Calculated properties

We ran DFT (r2SCAN) on Tl$_2$CuF$_4$ [I4/mmm, tetragonal] and found that its effective mass of holes in the a–b plane is 1.2 m_0.